First-principles data

According to ωB97X-D3(BJ), gaseous AsCl2(SH) (name: dichloro(sulfanyl)arsine) has a charge on the As atom from Hirshfeld population analysis (HPA) of 0.30 e, a least positive Hirshfeld charge at a single Cl center of -0.15 e, a most positive Hirshfeld charge on a single Cl atom of -0.12 e and a Hirshfeld (stockholder) charge of the sulphanyl (SH) ligand of -0.04 e. According to scalar-relativistic CCSD(T), an isolated pair of neutral Zn and Ru atoms (lowest electronic state found, head-on collision, by centre-of-mass energy) (remark: not checked against measurements) has a minimum interatomic separation R_min in a collision at 1000 eV of 0.611 angstrom and a minimum interatomic separation R_min in a collision at 3000 eV of 0.4387 angstrom. At the ωB97M-V/SMD//B3LYP-D4 level, the wet-etch step in which aqueous OH⁻ breaks the Si-N bond of the SiCN cluster model Si(CH₂SiH₃)(OH)₂-NHSiH₃ (3 further explicit waters, etchant at 1 mol/L, associative path) (remark: this method missed its lab check; the change with temperature is unreliable; ωB97M-V's Si-N barriers are far below those from measured etch rates) shows a Gibbs energy of activation at 80 °C taken as the largest increase from the reactants or any preceding minimum of 75.9 kJ/mol and a log10(k_Eyring/s⁻¹) per bond at 80 °C with 1 mol/L etchant of 1.6. At the transition-state theory with Eckart tunneling on PW6B95-D3(BJ)//ωB97X-D3(BJ) level, the formation of CuH(SiHCl₂)Cl from CuCl and SiH₂Cl₂ by gas-phase oxidative addition (remark: the same calculation in ωB97M-V missed its lab check on rates; part of the path wasn't followed, so the barrier may be higher; needs a change of spin, so may be far slower; may be far slower at low pressure; a path in another spin may be far faster) shows a triplet-channel log₁₀[k∞(100 °C)/(cm³ molecule⁻¹ s⁻¹)] of -47.6, a triplet-channel log₁₀[k∞(200 °C)/(cm³ molecule⁻¹ s⁻¹)] of -40.3, a triplet-channel log₁₀[k∞(300 °C)/(cm³ molecule⁻¹ s⁻¹)] of -35.6 and a triplet-channel log₁₀[k∞(400 °C)/(cm³ molecule⁻¹ s⁻¹)] of -32.3. According to HSE06 on r2SCAN+rVV10 geometries, an (100)-oriented 180° domain boundary in polar orthorhombic HfO₂, space group Pca2_1 (with the tetragonal pattern reversed and the polar layers in register, strained across the polar axis by 0% along a and -1.5% along b) (remark: not checked against measurements) has a domain wall energy of 278.6 mJ/m² and an energy barrier for rigid translation of the entire wall by one step, O crossing the cation plane of 37.8 mJ/m². At the LDA level, AlN, layered hexagonal, buckling suppressed by constraint, Gd dopant on 33.3% of cation sites (clamped to the wurtzite phase's (0001) plane at -2% biaxial strain, one quasi-random Al32Gd16N48 cell) (remark: not checked against measurements) shows a unit-cell parameter a of 3.260 angstrom and a cell parameter c of 5.244 angstrom. According to r2SCAN on r2SCAN+rVV10 geometries, an unsupported 5-cation-layer (111) slab cleaved from ferroelectric o-ZrO₂ (Pca21) (polar axis c, with 2 × (OH⁻ added on the positive face and H⁺ added on the negative face) per 46 Å² cell) (remark: not checked against measurements) has a ΔE_bulk of the parent phase relative to the m-phase (P21/c) of 50.0 meV per cation. At the r2SCAN level, the N-P pair (N_C–P_C) in 4H-silicon carbide (4H polytype, charge 0, on the C site with 4 Si at 1.89 Å and the C site with 4 Si at 1.88 to 1.90 Å) shows a net Bader charge of one silicon atom located 3.6 Å from the centre of the defect of 2.65 e, a q_Bader(C) averaged over 2 atoms 4.0 Å from the defect center of -2.74 e, a q_Bader(C) averaged over 2 atoms 4.1 Å from the defect center of -2.77 e, a net Bader charge of one carbon atom located 4.2 Å from the centre of the defect of -2.73 e, a net Bader charge of one silicon atom located 4.4 Å from the centre of the defect of 2.73 e and a net Bader charge of one carbon atom located 4.5 Å from the centre of the defect of -2.69 e. According to PBEsol + non-self-consistent spin-orbit coupling on rescaled r2SCAN geometries, a free-standing 2.22 nm thick (111) film of iridium (Ir) in Fm3̄m (10 atomic layers, 300 K, current along [1-21]) (remark: not checked against measurements) has a ballistic conductance divided by width (Gb/W) of 46.5 G₀/nm, a specific ballistic conductance Gb/A of 1.63 ×10¹⁵ S/m², an area-normalized ballistic conductance relative to bulk of 0.847 and an electrical conductivity normalized to the bulk value for the same constant relaxation time of 0.690. At the PBEsol (partly with r2SCAN force constants) + T-matrix and Boltzmann transport level, Pt on Sn's site in rutile SnO2 in P42/mnm (neutral, 1e20 defects/cm³, averaged over directions) (remark: the same calculation in r2SCAN missed its lab check) shows a decrease in the lattice contribution to the thermal conductivity at 300 K of 11 % and a 300 K thermal resistivity rise due to defects of 3.4 m K/kW. According to r2SCAN, a Zn atom (neighbours O at 1.98, 2.07 and 2.14 Å; H at 1.86 Å; nearest metal Ga at 2.50 Å; 1.41 Å from the defect) at an O vacancy holding one H (charge -1; as H on metal; the missing O was bonded to 1 In, 1 Ga and 2 Zn; nearest metals Zn at 1.4 Å, Ga at 1.6 Å, Zn at 2.3 Å, In at 2.4 Å and Ga at 3.4 Å) in amorphous mixed oxide of indium, gallium and zinc in the atomic proportions 1:3:2 (remark: not checked against measurements; a learned potential made the glass; it may ionize in a larger cell; metals trap two of the electrons, and in HSE06 such forms are almost never as stable as charge +1; without the cell's charged background, about 0.2 eV higher per unit of positive charge; with the core hole its sign may differ) has an initial-state Zn 1s core-level binding energy shift relative to the Zn average in the defect-free film of 0.40 eV and an initial-state Zn 1s core-level binding energy shift relative to the same atom in the defect-free structure of 0.62 eV. At the r2SCAN level, an O vacancy holding one H (charge 0; as H on metal; the missing O was bonded to 4 Zn; nearest metals Zn at 1.8 Å, Zn at 1.8 Å, Zn at 2.2 Å, Zn at 2.7 Å and Zn at 3.3 Å) in amorphous ternary oxide containing gallium and zinc in a mole ratio of 1 to 5 (remark: not checked against measurements; a learned potential made the glass; it may ionize in a larger cell; this form is never the stable one in HSE06) shows an overall ESR hyperfine broadening from In, Ga and H nuclei (standard deviation σ) of 4.3 mT, a standard deviation of the complete electron paramagnetic resonance line shape from hyperfine coupling to all indium, gallium and hydrogen nuclei but the single largest contributor of 1.0 mT and a spin delocalization (participation ratio, fraction of the ~150-atom cell) of 0.055. According to rev-vdW-DF2, diffusion of subsurface O toward the Ni/Si-terminated NiSi(111) surface (axes b < a < c, 1.3 O atoms/nm², from its most stable site 2.15 to 4.3 Å deep to that up to 2.15 Å deep) (remark: not checked against measurements; a lower minimum on the inner side makes the barrier from there higher; the saddle leads to a state with a displaced host atom) has an overall barrier height excluding zero-point energy of 0.66 eV. According to PBE0-D3(BJ)//ωB97X-D3(BJ), the gas-phase dissociative electron attachment e⁻ + PH2(NEt2) → PH(NEt2) + H⁻ (remark: not checked against measurements) has a minimum energy thermochemically required for the reaction at 0 K of 2.37 eV. At the r2SCAN level, a Ga atom (neighbours O at 1.81, 1.82 and 1.85 Å; nearest metal Zn at 3.15 Å; 1.86 Å from the defect) with the most spin in its sphere at an O vacancy (charge +1; the missing O was bonded to 1 In, 1 Ga and 1 Zn; nearest metals Ga at 1.9 Å, In at 2.1 Å, Zn at 2.7 Å, Zn at 2.8 Å and Zn at 3.4 Å) in InGaZnO₄ in a low-density amorphous state at 5.53 g/cm³ (remark: a learned potential made the glass; it may ionize in a larger cell; this form is never the stable one in HSE06) shows a local s spin magnetization inside the PAW sphere of 0.053 electrons, a p-orbital spin population in the atom's PAW sphere of 0.063 electrons and a local d spin magnetization in the PAW sphere of 0.011 electrons. At the r2SCAN level, (Zn, Ti)-codoped w-AlN with Zn on 8.33% and Ti on 8.33% of cation sites ((0001) film at -1% biaxial strain, one quasi-random Al40Zn4Ti4N48 cell) (remark: the same calculation in r2SCAN+rVV10 missed its lab check) shows an ε∞ (E ⊥ c) of 4.66 and an εzz^∞ (z ∥ c) of 5.07. According to rev-vdW-DF2, the elementary step CH₃* + O* → CH₂* + OH* on Ni(111) (remark: this method missed its lab check) has a transition-state energy relative to the separately adsorbed reactants of 1.29 eV. According to r2SCAN+rVV10//rev-vdW-DF2, the reaction Rh(acac)(CO)2* → Rh(CO)2* + acac* on Rh(111) precovered with 23.5 B per nm² (1.57 nm² cell, acac: acetylacetonate) (remark: the same calculation in rev-vdW-DF2 missed its lab check on clean surfaces' barriers; the layer has a lower arrangement that the search missed; the saddle has no imaginary mode on a rigid slab; the surface itself rearranges; the search may have missed a lower arrangement of the layer; the slab's lower magnetic state isn't used) has a transition-state energy referenced to the vapor-phase reactant of -1.71 eV. According to ωB97M-V//ωB97X-D3(BJ), dissociative ionization of gas-phase Mo(O)H by electron impact to give MoH⁺ + O + 2e⁻ (remark: not checked against measurements) has a minimum energy thermochemically required for the reaction at 0 K of 13.28 eV. At the LC-ωPBE-D3(BJ)/SMD//B3LYP-D4 level, the aqueous cleavage of the Si-F bond of Si(OH)3-F by acid hydrolysis with H3O⁺ (3 further explicit waters, etchant at 1 mol/L, associative path) (remark: this method missed its lab check; the change with temperature is unreliable; probably too high, as the hydronium must stay beside the bond) shows a log10(k_Eyring/s⁻¹) per bond at 80 °C with 1 mol/L etchant of -3.3 and a log10(k_Eyring/s⁻¹) per bond at 160 °C with 1 mol/L etchant of -2.1. According to PBEsol (partly with r2SCAN force constants) + T-matrix and Boltzmann transport, Re on the Ga site in gallium arsenide (GaAs) (neutral, 1e20 defects/cm³) (remark: the same calculation in r2SCAN missed its lab check; from a small supercell, whose images affect the defect strongly) has an average rate of phonon scattering by defects at 0.5 THz from bond-stiffness changes alone of 0.0050 ns⁻¹, an average rate of phonon scattering by defects at 1 THz from bond-stiffness changes alone of 0.14 ns⁻¹, an average rate of phonon scattering by defects at 1.5 THz from bond-stiffness changes alone of 3.1 ns⁻¹, an average rate of phonon scattering by defects at 2 THz from bond-stiffness changes alone of 21 ns⁻¹, an average rate of phonon scattering by defects at 3 THz from bond-stiffness changes alone of 17 ns⁻¹ and an average rate of phonon scattering by defects at 4 THz from bond-stiffness changes alone of 4.2 ns⁻¹. According to PBEsol, one Ru adatom on Ru(0001) with substitutional Al at x = 0.25 in the first atomic layer (remark: the same calculation in r2SCAN+rVV10 missed its lab check on metal adatoms; functionals disagree on its spin; the added element's arrangement is assumed) has an energy of adsorption from the free atom (negative for stable adsorption) of -6.233 eV. At the PW6B95-D3(BJ)//ωB97X-D3(BJ) level, the gas-phase abstraction MoH2Cp2 + CH3 → MoHCp2 + CH4 (remark: the same calculation in ωB97M-V missed its lab check on transition metals' reaction enthalpies) shows a reaction enthalpy ΔHr (298 K) of -160.4 kJ/mol. At the B2GP-PLYP-D3(BJ)//ωB97X-D3(BJ) level, Cl atom loss from gaseous NbF₃Cl₂ to form NbF₃Cl (remark: not checked against measurements) shows a ΔE_diss(0 K) of 3.50 eV.